Crystal  Space group  Method  Volume-specific absorption cross-section σ_abs/V of a small sphere in H₂O (400–700 nm) [μm²/μm³]  Volume-specific absorption cross-section σ_abs/V of a small sphere in H₂O (700–1350 nm) [μm²/μm³]
La4PdGa12  Im-3m  DFT-r2SCAN  13  3.5
SrZnP  Pnma  DFT-r2SCAN  8.1  8.7
La4RuBi2  I4/mmm  r2SCAN+rVV10  13  7.5
Pd6As  P4/mmm  DFT-r2SCAN  17  5.0
TiCrRhGa  F-43m  DFT-r2SCAN  8.6  2.5
VMo2O6  P42/mnm  r2SCAN+U  10  16
RuAl12  Im-3  DFT-r2SCAN  6.9  2.3
Ba2SrSiO  P4/mmm  r2SCAN+rVV10  17  5.6